{"formula": "single O vacancy near where Al₂O₃ meets the Ga-terminated (001) face of GaAs", "case": "4.7 Å into the amorphous Al2O3 from interface 2, the lower cation-terminated (001) face of GaAs against Al2O3, at a site bonded to 4 Al", "xc": "HISS", "remark": "one site in one model; a metastable level in HSE06; the same calculation in HSE06 missed its lab check", "(+1/0) charge transition level above the VBM of GaAs [eV]": 1.25}